Simulation summary

We ran r²SCAN+rVV10 on the band of the scissor of CH2 bonded to C and N (mixed with the antisymmetric deformation of CH3 bonded to C; the higher in wavenumber of 2 such; one mode per cell) at the reacting site after the step Hf(NEtMe)4 → Hf(NEtMe)3* + NEtMe* on Si3N4(0001) (β phase, clean surface) (1.5 nm² cell) (remark: the product may have lower forms) and found that its relative weight of the specified vibration in the band is 53 %. We ran scalar-relativistic r²SCAN on a neutral Zn atom interacting with a neutral Ir atom in vacuum (lowest electronic state found, the interaction energy over the bare nuclei's repulsion) (remark: not checked against measurements) and found that its Coulomb screening factor for atoms 0.8 Å apart is 0.0109 and its Coulomb screening factor for atoms 0.9 Å apart is 0.00737. When the F_i-F_i associate in indium gallium zinc oxide (InGaZnO4) [P2/m] (Ga and Zn ordered in rows, charge 0, on the O site with 2 Ga at 1.89 to 1.90 Å and 2 Zn at 1.99 to 2.34 Å, atom: F with 2 Ga at 1.92 to 1.94 Å, 1 Zn at 2.30 Å, 1 F at 2.42 Å and 4 O at 2.43 to 2.47 Å, part of the defect) is calculated with r²SCAN ΔSCF (remark: such values missed their lab check, which had only other elements), the F 1s BE shift referenced to the fluorine-on-oxygen defect with charge +1 is -1.23 eV, the initial-state F 1s binding-energy shift with respect to the F_O defect with charge +1 is -1.65 eV and the F 1s XPS shift due to final-state effects (referenced to fluorine substituting for oxygen in the +1 charge state) is 0.42 eV. We ran r²SCAN on HSE06 geometries on the N_O-P_Si associate in α-quartz SiO2 [P3221] (charge -1, spin 1/2, about C1 symmetry, nucleus: Si with 4 O at 1.61 to 1.62 Å, 3.03 Å from the atom with the most spin) (remark: this charge is never the stable one; the isotropic part lacks core polarization) and found that its ²⁹Si Fermi contact term is -28.1 MHz and its axial component b of the ²⁹Si hyperfine tensor (A∥ = a + 2b) is -1.17 MHz. When the first transition state in the aqueous cleavage of the Si-C bond of Si(CH2SiH3)2F-CH2SiH3 (a cluster model of SiC or SiCO) by HF (3 further explicit waters, etchant at 1 mol/L, associative path; at this point: Si-F forms and 2 H transfers) is calculated with ωB97M-V/SMD//B3LYP-D4, the Wiberg bond index of the Si–C bond to the leaving group is 0.80, the IAO atomic charge at the Si centre is 1.59 e, the charge of the departing C atom in the intrinsic atomic orbital basis is -1.07 e and the bond order (Wiberg) of the nascent Si–F bond is 0.27. We ran ωB97M-V/SMD//B3LYP-D4 on the second transition state in the aqueous cleavage of the Si-O bond of Si(OSiH3)2(OH)-OSiH3 (a cluster model of SiO2) by HF with acetic acid (3 further explicit waters, etchant at 1 mol/L, its parts already together, associative path; at this point: H transfer) and found that its Wiberg bond index of the Si–O bond to the leaving group is 0.41, its IAO atomic charge at the Si centre is 1.92 e and its charge of the departing O atom in the intrinsic atomic orbital basis is -0.89 e. When the gas-phase reaction TaCl4(hfac) → TaCl4 + hfac (hfac: hexafluoroacetylacetonato) is calculated with PBE0-D3(BJ) (remark: not checked against measurements), the BDE at 298 K is 392.3 kJ/mol and the entropy change of the reaction at 298 K and 1 bar is 229 J/(mol K). When the reaction Al(CH3CH(CH2)CH3)(CH2CHCH2)* → Al(CH3CH(CH2)CH3)* + CH2CHCH2* on Al/Co-terminated CoAl(110) is calculated with rev-vdW-DF2 (remark: this method puts whole depositions too far uphill), the reaction energy E_rxn, non-interacting separate adsorbates is -0.22 eV. When the aqueous conversion of [Ni(C4H5O6)(H2O)4]⁺ (octahedral, triplet, ligand bound by 1 alcohol OH and 1 carboxyl O, protonated at alcohol O, carboxyl O and coordinated alcohol O) to [Ni(C4H5O6)(H2O)5]⁺ (octahedral, triplet, ligand bound by 1 carboxyl O, protonated at alcohol O ×2 and carboxyl O) (balanced by liquid water; ligand, in any protonation state: L-tartrate) is calculated with r²SCAN-D4/SMD//B3LYP-D4 with no outer waters (remark: not checked against measurements), the ΔG⦵ at 25 °C is 4.9 kJ/mol. When MoCl4 [P-31m] is calculated with RPBE//rev-vdW-DF2 (remark: has imaginary modes; open d shells are described poorly without a U; only collinear orders in a small cell were searched), the net magnetisation per formula unit is 0.00 μ_B and the maximum magnetic moment on an individual atom is 0.46 μ_B. We ran B3LYP-D4/C-PCM with no outer waters on [Ta(H3SiO4)(OH)4(H2O)] in water (distorted octahedral, singlet, ligand bound by 1 O, protonated at O ×3; ligand, in any protonation state: silicate) and found that its internuclear distance between the most positively charged H and the O bonded to it is 0.971 Å, its E_ZPE is 324.6 kJ/mol and its co-ordination number of the tantalum centre is 6. When the gas-phase ion-pair dissociation e⁻ + TaCl5(OH2) → TaCl4(OH2)⁺ + Cl⁻ + e⁻ is calculated with ωB97M-V//ωB97X-D3(BJ) (remark: not checked against measurements), the thermochemical threshold Eth(0 K) is 6.90 eV.